Computed values

At the SevenNet-0 (machine-learned potential) level, CdF2I2Rb2 [I4/mmm] shows a bulk modulus K of 14 GPa.